Calculated properties

Task: estimate the ωB97X-D3(BJ) result for an intermediate of the gas-phase ligand exchange InH(CH3)2 + BH3 → InH2(CH3) + BH2CH3 (singlet, with both the old and the new bonds).
Answer: d(In–C) for the bond broken by the reaction 2.51 Å, Mayer bond order of the In–C bond broken in the reaction 0.25, d(B–H) for the bond broken by the reaction 1.32 Å, Mayer bond order of the B–H bond broken in the reaction 0.56, r_In–H (bond formed during the reaction) 1.90 Å and MBO(In–H) for the bond formed during the reaction 0.38

Task: estimate the r²SCAN+rVV10 result for the etch step (*O)SiF3 + HCl(g) + NH3(g) → *OH + NH3(g) + SiClF3(g) (HCl breaking the last Si-O back bond, with NH3 as the proton's relay; once the site has reacted with 1 HF) on (0001)-oriented α-quartz (SiO2) with 9.7 × 10¹⁴ geminal surface hydroxyls per cm² (periodic slab with a lateral area of 1.44 nm²) (remark: not checked against measurements).
Answer: ΣE(isolated products) − ΣE(isolated reactants) 0.35 eV, reaction energy from separated reactants to adsorbed products -0.34 eV and total desorption energy of the two gaseous products 0.69 eV

Task: estimate the r²SCAN molecular dynamics result for the recoil ejection of F from the surface of GaN(10-10), with one F on each top Ga and one H on each top N (kick along the outward normal to the F atom, which has 1 F-Ga bond to the surface and is outermost, 0.99 nm² cell at 0 K, one trajectory after a recoil of 6.153 eV).
Answer: peak retarding force on the recoiling fluorine atom 3.44 eV/Å, upward displacement of the F atom at maximum force 0.54 Å, emission angle with respect to the normal at the moment the fluorine escapes the surface 17 °, in-plane kinetic energy of F on leaving the surface 0.07 eV, Ek(slab) when the F gets clear of the surface 0.08 eV and max atomic displacement (slab atoms, at the time of F escape) 0.30 Å

Task: estimate the DFT (r2SCAN) result for an added Rh atom in a-LaAlO3 (q = +1, mean over supercells) (remark: a learned potential made the glass).
Answer: Bader charge of Rh at the migration saddle point 0.44 e, total magnetic moment at the transition state of migration 0.0 Bohr magnetons, Rh nearest-neighbor distance at the top of the migration barrier 2.00 Å and saddle-point strain energy of the amorphous network during migration 2.42 eV

Task: estimate the PBEsol on r²SCAN geometries result for one impact of a neutral 75 eV Ar atom on bromine-terminated silicon (100) in the 2×1 reconstruction (one Br at each end of every dimer) (0° incidence, targeted 0.1 Å from the highest atom, which is Br, passing 0.10 Å from Br 2.1 Å over the top and 0.70 Å from Si level with the top, 0 K slab, when the force on the projectile peaks) (remark: not checked against measurements; one trajectory, not a mean).
Answer: potential energy V (zero for the slab at rest with the projectile far away) 50.78 eV

Q: What does r²SCAN ΔSCF on HSE06 geometries give for an O atom (bonded to 1 P at 1.70 Å and 2 Al at 1.93 to 1.94 Å; bonded to the added P; 0.9 Å into the amorphous Al2O3 from the interface) at P on In's site (charge 0; 0.4 Å into the InP from the interface) in a stack of Al2O3 on In-terminated InP(001) (remark: atoms' shifts narrowly missed their lab check; one small model of the interface; this charge may be bound only by the small cell)?
A: The O 1s core-level shift with respect to the mean binding energy in the interior of a-Al2O3 without the defect is 0.60 eV.

Task: estimate the DFT (PBEsol) result for a single Mg atom adsorbed at an A-type, square-microfaceted step of Ru(0001).
Answer: distance to the nearest Ru atom at the step's foot 2.74 Å, Bader atomic charge at the step foot 1.31 e and unsigned Hirshfeld atomic spin moment at the foot of the step 0.00 Bohr magnetons

Q: What does B3LYP-D4/C-PCM give for the TS2 structure for aqueous-phase Si–Sn scission of SiH2(OH)-SnH3 (a molecular model of SiGeSn) by the HF2⁻ anion (3 further explicit waters, etchant at 1 mol/L, associative path; at this point: Si-Sn breaks)?
A: The internuclear distance of the scissile Si–Sn bond to the leaving group is 3.019 Å and the absolute value of the imaginary frequency is 51 1/cm.

Task: estimate the LAK on r²SCAN geometries result for an O vacancy (charge +1; the missing O was bonded to 1 In and 2 Ga; nearest metals Ga at 1.6 Å, In at 2.1 Å, Ga at 2.8 Å, In at 3.4 Å and Ga at 3.5 Å) in amorphous indium-gallium oxide (1:1 In:Ga) (remark: not checked against measurements; a learned potential made the glass).
Answer: RMS field spread σB of the whole In, Ga and H EPR hyperfine pattern about its center of gravity 98.5 mT, residual In, Ga and H hyperfine-induced ESR width without the dominant nucleus (SD of the full spectrum about its centre) 60.2 mT and spin PR (fraction of the ~180-atom supercell) 0.045

Q: What does r²SCAN+rVV10 give for the etch step (*Ge)(*Si)GeCl2 + H(g) → (*Ge)GeHCl2 + *Si• (H• breaking the Ge-Si back bond, from the Ge side; once the site has reacted with 1 Cl2) on (100) surface of Si0.5Ge0.5 in the 2×1 reconstruction with one Cl at each end of every dimer (at a site with one Ge that starts bonded to Cl at 2.18, Cl at 2.27, Si at 2.44 and Ge at 2.52 Å, whose 2.44 Å bond breaks, 1.22 nm² cell) (remark: includes the strain of a crowded layer; its k-points omit Γ, so the gap may be too wide; one random arrangement of the alloy)?
A: The E_HOMO (slab, before reaction, vs. vacuum) is -6.28 eV and the lowest unoccupied level of the slab relative to the vacuum level before reaction is -4.85 eV.

Q: What does r²SCAN + one-dimensional multiphonon theory with HSE06 coupling give for an aluminum vacancy in theta-Al2O3 (space group #12) (at the Al site with 4 O neighbors (average distance 1.77 Å), spin moment 1 μB in the -2 charge state and 0 μB in the -3 charge state) (remark: an unsure charge correction; from an extrapolated curve; near or past the s-wave limit, so it only shows fast capture; such values missed their lab check badly, and real capture can be far faster)?
A: The hole capture cross section by direct multiphonon emission at 300 K for the defect in charge state -3 is 1.3e-13 cm².

Task: estimate the rev-vdW-DF2 result for the saddle point for P migration into the Sc-terminated (010) surface of ScSi (axes c < a < b, 1.7 P atoms/nm², between its most stable site on the surface and that 2.15 to 4.3 Å deep) (remark: run without spin, though it may be magnetic; the saddle leads to a state with a displaced host atom).
Answer: largest host-lattice atomic displacement u_max 1.39 Å and lattice distortion energy of the host 2.85 eV